Calculated properties

formula	space group	system	method	remark	result
AuCu3O2	P2	-	PBEsol	without LO-TO splitting	highest optical phonon frequency at Γ 661 cm⁻¹
ScPtRhIn	F-43m, No. 216	-	BEEF-vdW	-	softest optical mode frequency at q = 0 (negative if unstable) 99.81 cm⁻¹
SrCd3O4	Pm-3m, No. 221	on the lattice of Cd3HgO4	PET-MAD-S 1.6 (machine-learned potential)	without LO-TO splitting	highest optical phonon frequency at Γ 480 cm⁻¹
Ca2SnS3	P-3m1, No. 164	-	PET-MAD-S 1.6 (machine-learned potential)	-	softest optical mode frequency at q = 0 (negative if unstable) 44.23 cm⁻¹
Sc3GaN4	Cmmm	-0.5% biaxial strain in the (010) plane	r2SCAN	-	strain energy 0.743 meV atom⁻¹; half-trace of the in-plane stress tensor (compression negative) -1.992 GPa
SrCaS2O8	R-3, No. 148	-	RS-DDH	-	calculated smallest valence-to-conduction band gap at the same k-point 10.08 eV
SnTiSe2Te2	P3m1	-	rVV10	-	V/N 28.0 Å^3/atom
Ti2Sn3S4Se6	P3m1, No. 156	-	PBEsol0	-	calculated smallest valence-to-conduction band gap at the same k-point 0.983 eV